Calculated properties

We ran HSE06 on the (010) surface of Cs2SiH2F4 (space group C2/m) (11.8 Å film) and found that its calculated band-gap energy is 5.2 eV. We ran optB88-vdW on a (010) slab of CuNbSn (space group Pnma, No. 62) (t_film = 7.8 Å) and found that its work function is 4.1 eV.